{"compound": "Pd3Ag2Sn", "space_group": "P2/m, monoclinic", "method": "optPBE-vdW", "average DOS within approximately ±0.4 eV of the Fermi level [states/eV per atom]": 0.333}